Simulation summary

When Te substituting for Cl in Cs2HfF4Cl2 (C2/m) (1 in 8) is calculated with LDA, the total magnetization of the cell is 1.002 μB and the highest spin moment of any atom is 0.430 μB.

We ran GGA-PBEsol on Mo_Ti (site 1 of 2) in orthorhombic BaTiO₃ (C222₁) (1 in 6) (remark: doubtful: the cell isn't fully relaxed) and found that its total magnetization of the cell is 0.487 μB and its highest spin moment of any atom is 0.205 μB.

When Sb_Te in a sheet of ordered MoS₀.₅SeTe₀.₅ (12.5% Sb) is calculated with LDA, the total magnetization of the cell is 0.993 μB and the highest spin moment of any atom is 0.234 μB.

When Ir substituting for Mg in karrooite (MgTi2O5) (Cmcm) (1 in 6) is calculated with GGA-PBEsol (remark: doubtful), the total magnetization of the cell is 0.207 μB and the highest spin moment of any atom is 0.018 μB.